r2SCAN gives one H sitting in an O vacancy of amorphous In-Ge oxide having In:Ge = 5:1 (remark: a learned potential made the glass; not checked against measurements; in r2SCAN it would probably ionise first at some sites) a standard deviation over sites of the lowest single-hop barrier (charge +1, H moves among the metals) of 0.60 eV and a standard deviation over sites of the lowest single-hop barrier (charge +1, from H on metal to a hydroxyl) of 0.32 eV.

r2SCAN predicts that an O vacancy in amorphous In-Hf oxide (In:Hf = 5:1) (remark: a learned potential made the glass; not checked against measurements) has a standard deviation over sites of the lowest single-hop barrier (charge +2, the vacancy moves) of 0.28 eV.